According to LDA, SnGe3S6Se2 (space group R-3m) has an enthalpy of mixing ΔH_mix from the R3̄m end members Sn₂S₃Se and Ge₂S₃Se of 7.371 meV/atom, a Poisson's ratio (Voigt–Reuss–Hill average) of 0.256, a polycrystalline longitudinal sound velocity of 4.437 km s⁻¹, a polycrystalline shear wave velocity of 2.542 km s⁻¹ and a Debye temperature (elastic) of 308.3 K.
At the GGA-PBE level, monoclinic Sn₃GeS₆Se₂ (space group C2/m) shows an enthalpy of mixing ΔH_mix from the R3̄m end members Sn₂S₃Se and Ge₂S₃Se of 7.095 meV/atom.